ordered Sn₀.₂₅Si₀.₇₅C (space group P-43m), substitutional aluminum on the tin site, site fraction 1/8; r2SCAN+D3(BJ) (remark: doubtful); total spin magnetic moment of the cell: 0.007 μB; largest atomic spin magnetic moment: 0.000 μB
Li₂CdGeO₄ (space group C222₁), neutral missing cadmium atom, calculated in a cell of 32 atoms; SCAN; total spin magnetic moment of the cell: 2 μB; largest atomic spin magnetic moment: 0.498 μB